Calculated properties

With DFT (LDA), we obtain for rhombohedral TiCoCl<sub>6</sub> (R3, rhombohedral) a largest spin moment on one atom of 2.305 μB. With optB88-vdW, we obtain for Cu2CdSnO4 (P4mm) (remark: doubtful) a largest spin moment on one atom of 0.001 μB. With PBE+U, we obtain for tetragonal GdNi<sub>9</sub>Si<sub>2</sub> (I4<sub>1</sub>/amd, tetragonal) a largest spin moment on one atom of 6.890 μB. Experimentally, MnSO4 (orthorhombic, Cmcm) has an ordered moment of 4.8 μB (for Mn, 4.2 K). Calculations on α-manganese(II) sulfate (magnetic moments reversed on every other (001) plane) with AM05 yield a largest spin moment on one atom of 4.526 μB and an energy relative to the ferromagnetic start of -23.26 meV per Mn atom. Calculations on orthorhombic MgFeO<sub>2</sub> (Pmmm, orthorhombic) (ε<sub>biax</sub> = +0.5% in the (001) plane) with DFT (PBE) (remark: doubtful: the result may have an error that comes from the set-up or the analysis) yield a largest spin moment on one atom of 3.269 μB. With hybrid DFT (HSE06), we obtain for VO2 (P42/mnm) (on the lattice of SnO2) a largest spin moment on one atom of 0.969 μB. With DFT (r2SCAN), we obtain for tetragonal RbKFeF<sub>4</sub> (P4/mmm, tetragonal) a largest spin moment on one atom of 3.670 μB. With rVV10, we obtain for triclinic CuH<sub>4</sub>CoO<sub>4</sub> (P-1, triclinic) a largest spin moment on one atom of 2.549 μB. With PBE+U, we obtain for KFeTe2 (C2/c) (+3% biaxial strain in the (010) plane) a largest spin moment on one atom of 3.531 μB. With DFT (r2SCAN), we obtain for rhombohedral Li<sub>2</sub>CuMn<sub>3</sub>O<sub>8</sub> (R-3m, rhombohedral) a largest spin moment on one atom of 2.505 μB. With DFT (LDA), we obtain for tetragonal CaMnAsBi (I4/mmm, tetragonal) ((001) biaxial strain, ε<sub>∥</sub> = +4.5%, ε<sub>⊥</sub> = 0) a largest spin moment on one atom of 4.102 μB. With DFT (PBE), we obtain for tetragonal Nb<sub>2</sub>NiC<sub>2</sub> (P4/mbm, tetragonal) a largest spin moment on one atom of 0.000 μB. Calculations on orthorhombic HfTi<sub>2</sub>VO<sub>8</sub> (Cmmm, orthorhombic) (ε<sub>biax</sub> = +1.6% in the (010) plane) with DFT (PBEsol) yield a largest spin moment on one atom of 0.705 μB. With DFT (PBE), we obtain for orthorhombic ScFeTa<sub>2</sub>O<sub>8</sub> (Imm2, orthorhombic) (keeping the ScAlTa<sub>2</sub>O<sub>8</sub> lattice) a largest spin moment on one atom of 4.003 μB. Calculations on monoclinic Mn<sub>2</sub>SiTeO<sub>7</sub> (Cm, monoclinic) (ε<sub>biax</sub> = -0.8% in the (001) plane) with WC yield a largest spin moment on one atom of 3.594 μB. Calculations on tetragonal La<sub>2</sub>FeScO<sub>6</sub> (P4/mmm, tetragonal) (at 5 GPa) with DFT (r2SCAN) (remark: doubtful) yield a largest spin moment on one atom of 3.064 μB. Calculations on orthorhombic Y<sub>3</sub>Ni<sub>4</sub>Ge<sub>4</sub> (Immm, orthorhombic) with DFT (PBE) yield a largest spin moment on one atom of 0.000 μB. When MnO (Fm-3m) is measured, the ordered moment is 5 μB (for Mn, neutron diffraction). Calculations on orthorhombic MnO (manganese(II) oxide) (Pmc2<sub>1</sub>, orthorhombic) with r2SCAN0 yield a largest spin moment on one atom of 4.463 μB. Calculations on cubic La<sub>3</sub>GdPt<sub>4</sub>Bi<sub>4</sub> (P-43m, cubic) (+1.5% uniaxial deformation along [001]) with DFT (PBE) yield a largest spin moment on one atom of 6.957 μB, an energy relative to the unstrained cell of 1.996 meV/atom and a uniaxial stress, positive in tension of 1.524 GPa. With DFT (PBEsol), we obtain for hexagonal VMnFe<sub>4</sub> (P-6m2, hexagonal) (ε<sub>biax</sub> = +1.5% in the (0001) plane) (remark: doubtful) a largest spin moment on one atom of 2.849 μB, an energy relative to the unstrained cell of 5.533 meV/atom and a mean in-plane stress, positive in tension of 5.440 GPa. Calculations on rhombohedral VCrO<sub>3</sub> (R32, rhombohedral) with DFT (PBE) (remark: not the ground state) yield a largest spin moment on one atom of 2.495 μB. With hybrid DFT (HSE06), we obtain for Ce2CoZrO6 (Fm-3m) a largest spin moment on one atom of 1.010 μB. Calculations on CrSb2F12 (P-1) with hybrid DFT (HSE06) yield a largest spin moment on one atom of 3.756 μB. With DFT (r2SCAN), we obtain for hexagonal Na<sub>2</sub>MnGe<sub>3</sub>O<sub>9</sub> (P6<sub>3</sub>/m, hexagonal) a largest spin moment on one atom of 2.880 μB.